First-principles data

DFT-r2SCAN gives Zr3ReAl3Si2 (P-62m) (+2% uniaxial strain along [0001]) a D(E) averaged from about 0.2 eV below to about 0.2 eV above E$_{F}$ of 0.507 states/eV per atom, a strain energy of 4.005 meV atom⁻¹ and a uniaxial stress σ (positive in tension) of 3.832 GPa.
DFT-PBEsol predicts that Cu3In2 (Cmce) has a D(E) averaged from about 0.2 eV below to about 0.2 eV above E$_{F}$ of 0.322 states/eV per atom and a total energy with respect to the P-3m1 structure of 6.28 meV atom⁻¹.
DFT-PBEsol predicts that rhombohedral FeCo$_{4}$Si$_{2}$ (R-3m) has a D(E) averaged from about 0.2 eV below to about 0.2 eV above E$_{F}$ of 0.544 states/eV per atom, a spin polarization near E$_{F}$ of -19.38 %, a maximum site-projected spin moment of 2.596 μ_B, an E$_{MCA}$ (positive: easy axis, negative: easy plane) of -0.011 meV atom⁻¹, a MAE density (easy axis if positive) of -0.161 MJ/m³ and a m$_{L}$ (most magnetic element) of 0.044 μ_B.
WC predicts that orthorhombic Na$_{3}$SbTe$_{4}$ (Cmmm) has a D(E) averaged from about 0.2 eV below to about 0.2 eV above E$_{F}$ of 0.339 states/eV per atom.
DFT (LDA) gives cubic Nb$_{6}$MnIn (Pm-3) a D(E) averaged from about 0.2 eV below to about 0.2 eV above E$_{F}$ of 0.699 states/eV per atom.
DFT (LDA) gives Cr3Si-type Nb$_{3}$Si (+0.8% uniaxial strain parallel to [001]) a D(E) averaged from about 0.2 eV below to about 0.2 eV above E$_{F}$ of 1.350 states/eV per atom.
DFT-r2SCAN predicts that rhombohedral ordered Sn$_{0.4}$Si$_{0.2}$Ge$_{0.4}$ (R3m) (under biaxial strain of +2.4% in the (0001) plane) has a D(E) averaged from about 0.2 eV below to about 0.2 eV above E$_{F}$ of 0.064 states/eV per atom, a strain energy of 11.43 meV atom⁻¹ and a half-trace of the in-plane stress tensor (compression negative) of 2.844 GPa.
DFT-HSE06 predicts that ZrMoSnS6 (P3m1) has a D(E) averaged from about 0.2 eV below to about 0.2 eV above E$_{F}$ of 0.116 states/eV per atom.
OFR2 gives MnP-type NiSi (shear strain of +1.8% between the [001] and [100] directions) a D(E) averaged from about 0.2 eV below to about 0.2 eV above E$_{F}$ of 0.276 states/eV per atom, a strain energy of 1.737 meV atom⁻¹ and a shearing stress (τ) of 2.594 GPa.
TM predicts that rhombohedral Pb$_{2}$Se$_{3}$ (R-3c) (under biaxial strain of +0.5% in the (0001) plane) has a D(E) averaged from about 0.2 eV below to about 0.2 eV above E$_{F}$ of 0.841 states/eV per atom.
DFT-r2SCAN predicts that tetragonal Lu$_{4}$FeZn$_{3}$ (P4/mmm) has a D(E) averaged from about 0.2 eV below to about 0.2 eV above E$_{F}$ of 0.627 states/eV per atom.
DFT-PBEsol gives orthorhombic Sr$_{2}$Sn$_{2}$Bi (Cmmm) a D(E) averaged from about 0.2 eV below to about 0.2 eV above E$_{F}$ of 0.369 states/eV per atom.
OFR2 predicts that LuCoAl2 (Cmcm) has a D(E) averaged from about 0.2 eV below to about 0.2 eV above E$_{F}$ of 0.658 states/eV per atom.
DFT-PBEsol gives cubic CrIr$_{7}$ (Fm-3m) (under biaxial strain of -1.5% in the (111) plane) a D(E) averaged from about 0.2 eV below to about 0.2 eV above E$_{F}$ of 0.873 states/eV per atom, a spin polarization near E$_{F}$ of 9.70 %, a maximum site-projected spin moment of 1.581 μ_B, a MAE density (easy axis if positive) of 0.129 MJ/m³, a m$_{L}$ (most magnetic element) of 0.057 μ_B and a strain energy of 16.59 meV atom⁻¹.
DFT-r2SCAN predicts that hexagonal TaRh$_{3}$ (P6$_{3}$/mmc) has a D(E) averaged from about 0.2 eV below to about 0.2 eV above E$_{F}$ of 0.644 states/eV per atom.
DFT-PBEsol predicts that rhombohedral GaB$_{4}$P$_{5}$ (R3m) (-1.5% equibiaxial strain in (0001), other strain components zero) has a D(E) averaged from about 0.2 eV below to about 0.2 eV above E$_{F}$ of 0.121 states/eV per atom, a strain energy of 6.583 meV atom⁻¹ and a half-trace of the in-plane stress tensor (compression negative) of -5.592 GPa.
r2SCAN+SOC predicts that rhombohedral Ta$_{4}$C$_{3}$P (R-3m) has a D(E) averaged from about 0.2 eV below to about 0.2 eV above E$_{F}$ of 0.361 states/eV per atom.
DFT-r2SCAN gives tetragonal Cu$_{4}$Ag (I4/m) a D(E) averaged from about 0.2 eV below to about 0.2 eV above E$_{F}$ of 0.286 states/eV per atom.
vdW-DF predicts that RhNiAgAl3 (Amm2) has a D(E) averaged from about 0.2 eV below to about 0.2 eV above E$_{F}$ of 0.357 states/eV per atom.
DFT-HSE06 gives cubic Ni$_{7}$Ag (Fm-3m) (remark: doubtful: the cells may be in different spin or electronic states, so their differences needn't come from the stated change) a D(E) averaged from about 0.2 eV below to about 0.2 eV above E$_{F}$ of 0.198 states/eV per atom, a spin polarization near E$_{F}$ of 21.24 % and a maximum site-projected spin moment of 1.202 μ_B.
TM predicts that trigonal CaPdPO$_{6}$ (P312) (fixed BaPdPO$_{6}$ cell) (remark: doubtful: the average over energy may be far from the value at the Fermi level itself, and can even change the other way) has a D(E) averaged from about 0.2 eV below to about 0.2 eV above E$_{F}$ of 0.643 states/eV per atom.
AM05 gives tetragonal La$_{2}$Pt$_{4}$InSi$_{3}$ (P-4m2) (remark: doubtful) a D(E) averaged from about 0.2 eV below to about 0.2 eV above E$_{F}$ of 0.504 states/eV per atom.
DFT (LDA) gives cubic Fe (Fm-3m) (shear strain of +2.4% between the [001] and [110] directions) a D(E) averaged from about 0.2 eV below to about 0.2 eV above E$_{F}$ of 1.524 states/eV per atom, an average band velocity magnitude at E$_{F}$ of 3.940 10⁵ m/s, a maximum site-projected spin moment of 0.000 μ_B, a strain energy of 4.740 meV atom⁻¹ and a shearing stress (τ) of 6.317 GPa. In the lab, unstrained Fe (γ, Fm-3m) shows an ordered moment of 0.7 μB (for Fe, neutron diffraction).
DFT-PBEsol predicts that orthorhombic Rh$_{2}$SiAs (Pmc2$_{1}$) has a D(E) averaged from about 0.2 eV below to about 0.2 eV above E$_{F}$ of 0.182 states/eV per atom.